| crystal | system | theory | remark | TS energy shift, covered minus clean surface, gas-referenced [eV] |
|---|---|---|---|---|
| reaction Ir(EtCp)(chd)* → Ir(cyclo[C(CHCH3)CHCHCHCH])(chd)* + H* on Ir(211) precovered with 7.7 NH per nm² | 1.82 nm² cell, chd: 1,3-cyclohexadiene | optB88-vdW//rev-vdW-DF2 | the same calculation in rev-vdW-DF2 missed its lab check on clean surfaces' barriers; it binds differently on the clean surface; the clean surface's value is doubtful | 3.70 |
| reaction Ru(Me-amd)2(CO)2* → Ru(Me-amd)2(CO)* + CO* on Ru(10-15) precovered with 10.6 B per nm² | 1.69 nm² cell, Me-amd: N,N'-dimethylacetamidinate | rev-vdW-DF2 | this method missed its lab check on clean surfaces' barriers; the barrier may be far too high, as the path may not begin at the reactant's lowest pose; the saddle has no imaginary mode on a rigid slab; the surface itself rearranges; the search may have missed a lower arrangement of the layer; it binds differently on the clean surface | 2.19 |
| reaction Rh(acac)(cod)* → Rh(cod)* + acac* on Rh(211) precovered with 7.9 O per nm² | 1.78 nm² cell, acac: acetylacetonate, cod: 1,5-cyclooctadiene | r2SCAN+rVV10//rev-vdW-DF2 | the same calculation in rev-vdW-DF2 missed its lab check on clean surfaces' barriers; the clean surface was searched harder than the layer; only an estimate, as no saddle converged; the slab's lower magnetic state isn't used; it binds differently on the clean surface | 2.37 |